Calculated properties

crystal, space group, theory, remark, result
C36H30Ge2O2, P-1, HSE06, -, theoretical direct gap Eg^dir 4.93 eV; theoretical Eg (with SOC) 4.93 eV
VPO4, Pnma, HSE06, -, theoretical direct gap Eg^dir 3.17 eV
monoclinic UTl2Li2Se4, "C2/m, #12", r2SCAN+rVV10, -, theoretical direct gap Eg^dir 0.76 eV; theoretical Eg (with SOC) 0.49 eV
rhombohedral ErTlSe2, "R-3m, #166", HSE06, 4f levels left out, theoretical direct gap Eg^dir 2.54 eV; theoretical Eg (with SOC) 1.50 eV; theoretical minimum direct band gap with spin-orbit coupling 2.38 eV
monoclinic ZnCu2B2O6, "P2_1/c, #14", r2SCAN+U, -, theoretical direct gap Eg^dir 2.16 eV
triclinic RhHg2KBr8, "P-1, #2", r2SCAN+rVV10, -, theoretical direct gap Eg^dir 1.82 eV; theoretical Eg (with SOC) 1.77 eV
Li3Ni2OsO6, C2/m, HSE06, -, theoretical direct gap Eg^dir 2.61 eV
monoclinic Mg2CaI6, "C2/m, #12", HSE06, -, theoretical direct gap Eg^dir 4.47 eV; theoretical Eg (with SOC) 4.12 eV; theoretical minimum direct band gap with spin-orbit coupling 4.12 eV